First-principles data

According to PBEsol, the (100) surface of Ba8La (I4/mmm) (6.3 Å film) has a surface formation energy of 0.43 J/m².

According to HSE06, an YNiCuSi$_2$(1 0 0) slab (#119) (7.9 Å thick layer) (remark: doubtful: it includes the strain energy of another functional's geometry) has a surface formation energy of 1.87 J/m².

At the PBEsol level, the (001) surface of HfPdSi (Pnma) (3.8 Å film) shows a surface formation energy of 2.43 J/m².

According to PBEsol, the (100) surface of EuOBr (P4/nmm) (9.9 Å film) has a surface formation energy of 0.77 J/m².

According to HSE12, a La$_3$Ni$_4$Si$_2$(0 1 0) slab (#12) (6.0 Å thick layer) (remark: doubtful: it includes the strain energy of another functional's geometry) has a surface formation energy of 1.39 J/m².

At the PBEsol level, a La$_2$PtAl$_6$Si$_4$(10$\bar{1}$1) slab (#166) (7.2 Å thick layer) shows a surface formation energy of 1.26 J/m².

At the LDA level, a Hf$_2$WIrO$_8$(1 0 0) slab (#35) (10.2 Å thick layer) (remark: doubtful: it includes the strain energy of another functional's geometry) shows a surface formation energy of 1.94 J/m².

According to AM05, a FePdAl$_2$(1 1 0) slab (#123) (4.1 Å thick layer) (remark: doubtful: it includes the strain energy of another functional's geometry) has a surface formation energy of 2.04 J/m².

According to r2SCAN, a CaAl2Si2-type BaMg$_2$As$_2$(11$\bar{2}$0) slab (#164) (13.4 Å thick layer) has a surface formation energy of 0.75 J/m².

According to vdW-DF-C09, a Mg$_2$RuH$_6$(1 1 1) slab (#225) (7.6 Å thick layer) (remark: doubtful: it includes the strain energy of another functional's geometry) has a surface formation energy of 0.77 J/m².

At the PET-OMat-S (machine-learned potential) level, a MnIr$_2$Ni$_6$(0 1 0) slab (#2) (8.5 Å thick layer) (remark: not the ground state) shows a surface formation energy of 2.49 J/m².

According to HSE06, a GaInAs$_2$(1 1 0) slab (#26) (3.6 Å thick layer) has a surface formation energy of 0.41 J/m².

According to PET-OMat-S (machine-learned potential), DyNi2Si2(100) (I4/mmm) (3.9 Å film) has a surface formation energy of 1.60 J/m².

At the r2SCAN level, a BaAuSbTe$_3$(0 1 0) slab (#11) (8.9 Å thick layer) shows a surface formation energy of 0.24 J/m².

According to optB88-vdW, a BaPt$_4$Si$_4$(0 0 1) slab (#87) (9.2 Å thick layer) (remark: doubtful: it includes the strain energy of another functional's geometry) has a surface formation energy of 1.14 J/m².

According to PET-OMat-S (machine-learned potential), the (10-10) surface of Zr3Ti3Ge2Si (P-62m) (12.1 Å film) has a surface formation energy of 1.93 J/m².

According to PBEsol, an Al$_2$WO$_6$(11$\bar{2}$0) slab (#162) (7.2 Å thick layer) (remark: doubtful: the cell's symmetry or starting geometry may have kept it from a lower structure) has a surface formation energy of 1.52 J/m².

At the HSE06 level, the (010) surface of imiterite (Ag2HgS2) (P21/c) (7.9 Å film) shows a surface formation energy of 0.39 J/m².

According to PET-OMAD-S (machine-learned potential), the (10-11) surface of V2Mo3 (R-3m) (10.8 Å film) has a surface formation energy of 3.28 J/m².

According to PET-OMAD-S (machine-learned potential), the (001) surface of SrMg4 (I4/m) (10.6 Å film) has a surface formation energy of 0.51 J/m².

According to r2SCAN, a NiCuAl$_2$(1 1 0) slab (#123) (6.1 Å thick layer) has a surface formation energy of 1.47 J/m².

At the PET-OMat-S (machine-learned potential) level, a HfPd$_2$Ag(1 1 0) slab (#123) (7.2 Å thick layer) shows a surface formation energy of 1.29 J/m².

At the r2SCAN+rVV10 level, the (001) surface of Sc2Ge (P4/nmm) (7.4 Å film) shows a surface formation energy of 1.13 J/m².

At the vdW-DF3-opt1 level, a Ti$_5$Te$_4$(1 0 1) slab (#87) (13.8 Å thick layer) (remark: doubtful: it includes the strain energy of another functional's geometry) shows a surface formation energy of 1.36 J/m².